DFT results

Within vdW-DF3-opt2, tetragonal TaSbO5 (space group P4/n, no. 85) is found to have a calculated min. direct gap of 2.290 eV.